First-principles data

PET-MAD-S 1.6 (machine-learned potential) run on Ba1 Bi1 Hg1 Na1 (#216) finished: mean atomic volume = 34.0 Å³/atom
DFT (PBEsol) run on PtNiRu2 (P4/mmm) finished: mean atomic volume = 13.1 Å³/atom
BEEF-vdW run on CaAg2As2 (P-3m1) finished: mean atomic volume = 23.3 Å³/atom
PET-OMAD-S (machine-learned potential) run on Cd1 Mg1 S1 Se1 (#156), under 3 GPa pressure finished: mean atomic volume = 24.1 Å³/atom
r²SCAN+rVV10 run on ReCrB2 (Amm2) finished: mean atomic volume = 9.1 Å³/atom
PET-MAD-S 1.6 (machine-learned potential) run on Hg1 Mg1 Se1 Te1 (#8) finished: mean atomic volume = 31.0 Å³/atom
TM run on AlB4N5 (I-4), +1.5% biaxial strain in the (001) plane finished: mean atomic volume = 6.8 Å³/atom
SevenNet-l3i5 (machine-learned potential) run on Ta2Ti3Mn (R-3m) finished: mean atomic volume = 15.9 Å³/atom
mBEEF run on Bi1 Ga4 Sb3 (#215) finished: mean atomic volume = 29.7 Å³/atom
HSEsol run on O2 Sr1 V1 (#166) (remark: not the ground state) finished: mean atomic volume = 12.5 Å³/atom
SevenNet-l3i5 (machine-learned potential) run on S2 Se1 Sn3 (#123) finished: mean atomic volume = 25.9 Å³/atom
MS-B86bl run on MgZnO2 (R3m), +3.6% biaxial strain in the (10-10) plane finished: mean atomic volume = 12.7 Å³/atom